Simulation summary

Formula	Space group	System	Theory	Remark	Result
SrCd4Ge2	Cmmm, no. 65	-	RPBE	relaxed again to a volume 8% larger than its try's	E_ads(H) from RPBE 0.26 eV
MnNi4Zn3	R-3m	(01-18) surface	RPBE	-	E_ads(H) from RPBE -0.558 eV; RPBE adsorption energy of CO -1.49 eV; ΔE_H* − ΔE_CO* from RPBE 0.93 eV
YNiSn	Pnma	(101) surface	RPBE	-	E_ads(H) from RPBE -0.74 eV
Ni5O6	C2/m, no. 12	(10-1) surface plane	RPBE	-	E_ads(H) from RPBE -0.69 eV; E_ads(O) from RPBE 2.75 eV; DFT-RPBE ΔΔE_ads(H − O) -3.44 eV
LaNiRhGa2	P4/nmm	(112) surface	RPBE	-	E_ads(H) from RPBE -0.695 eV; RPBE adsorption energy of CO -1.70 eV; ΔE_H* − ΔE_CO* from RPBE 1.01 eV
YPdGa2	Cmcm, no. 63	(010) surface plane	RPBE	-	E_ads(H) from RPBE 0.01 eV; E_ads(S) from RPBE -1.875 eV; DFT-RPBE ΔΔE_ads(H − S) 1.89 eV
kesterite Cu2ZnSnSe4	-	(101) surface plane	RPBE	relaxed again to a volume 9% larger than its try's	E_ads(H) from RPBE 0.54 eV
MgPdTe	F-43m	(100) surface	RPBE	-	E_ads(H) from RPBE 0.46 eV
Ta4Nb2W3	I4/mmm, no. 139	(001) surface plane, slab: large	RPBE	-	E_ads(H) from RPBE -0.69 eV
Zr7Ir2Te2	Imm2, no. 44	(010) surface plane	RPBE	-	E_ads(H) from RPBE -0.935 eV
CoNi2	Immm, no. 71	(110) surface plane	RPBE	-	E_ads(H) from RPBE -0.39 eV; RPBE adsorption energy of CH3 0.81 eV; ΔE_H* − ΔE_CH3* from RPBE -1.20 eV
MgZnSe2	P-4m2	(112) surface	RPBE	relaxed again to a volume 8% larger than its try's	E_ads(H) from RPBE 1.70 eV
Ta2N	P-31m, no. 162	(11-21) surface plane	RPBE	-	E_ads(H) from RPBE -1.061 eV
Sc20O19	I4/m, no. 87	-	RPBE	-	E_ads(H) from RPBE -0.54 eV
merenskyite (PdTe2)	-	(0001) surface plane	RPBE	-	E_ads(H) from RPBE 0.57 eV; E_ads(N) from RPBE 2.51 eV; DFT-RPBE ΔΔE_ads(H − N) -1.941 eV
ZrPd4Au4	I4/mmm, no. 139	(110) surface plane	RPBE	-	E_ads(H) from RPBE 0.07 eV; E_ads(S) from RPBE -0.47 eV; DFT-RPBE ΔΔE_ads(H − S) 0.54 eV